Calculated properties

Crystal, Space group, Method, Result
AgGeF₅, "C2/c, monoclinic", r2SCAN meta-GGA, per-atom electron population of the occupied F(2p) states 5.6; VBM-referenced center of mass of the occupied F 2p partial DOS -4.32 eV
VNi₆Ga, "P4/mmm, tetragonal", r2SCAN meta-GGA, per-atom electron population of the occupied Ga(4p) states 2.6; EF-referenced center of mass of the occupied Ga 4p partial DOS -4.43 eV
Sr₂Cu₂TeSeF₂, "P4mm, tetragonal", r2SCAN meta-GGA, per-atom electron population of the occupied Se(4p) states 5.2; VBM-referenced center of mass of the occupied Se 4p partial DOS -3.68 eV; per-atom electron population of the occupied F(2p) states 5.8; VBM-referenced center of mass of the occupied F 2p partial DOS -6.34 eV
C₆H₅AsN₂S₂, "P1̄, triclinic", r²SCAN+rVV10, per-atom electron population of the occupied C(2p) states 2.9; VBM-referenced center of mass of the occupied C 2p partial DOS -4.95 eV; per-atom electron population of the occupied H(1s) states 0.7; VBM-referenced center of mass of the occupied H 1s partial DOS -6.16 eV; per-atom electron population of the occupied As(4s) states 1.6; VBM-referenced center of mass of the occupied As 4s partial DOS -9.59 eV
Zr3Co2, C2/m, r2SCAN meta-GGA, per-atom electron population of the occupied Zr(4d) states 3.1; EF-referenced center of mass of the occupied Zr 4d partial DOS -1.95 eV; per-atom electron population of the occupied Co(3d) states 7.8; EF-referenced center of mass of the occupied Co 3d partial DOS -2.08 eV
CsV(C2O4)2·6H2O, C2/m, r²SCAN+U+rVV10, per-atom electron population of the occupied C(2p) states 1.9; VBM-referenced center of mass of the occupied C 2p partial DOS -7.23 eV; per-atom electron population of the occupied O(2p) states 4.8; VBM-referenced center of mass of the occupied O 2p partial DOS -4.47 eV
Cs6PbF8, R-3, r2SCAN meta-GGA, per-atom electron population of the occupied Cs(5p) states 5.9; VBM-referenced center of mass of the occupied Cs 5p partial DOS -6.44 eV; per-atom electron population of the occupied Pb(6s) states 1.9; VBM-referenced center of mass of the occupied Pb 6s partial DOS -4.63 eV; per-atom electron population of the occupied Pb(6p) states 0.7; VBM-referenced center of mass of the occupied Pb 6p partial DOS -2.93 eV
Rb₂Hg₂Bi, "Immm, orthorhombic", r²SCAN+rVV10, per-atom electron population of the occupied Rb(4p) states 6.0; EF-referenced center of mass of the occupied Rb 4p partial DOS -12.67 eV; per-atom electron population of the occupied Hg(5d) states 10; EF-referenced center of mass of the occupied Hg 5d partial DOS -7.51 eV; per-atom electron population of the occupied Bi(6s) states 1.9; EF-referenced center of mass of the occupied Bi 6s partial DOS -10.63 eV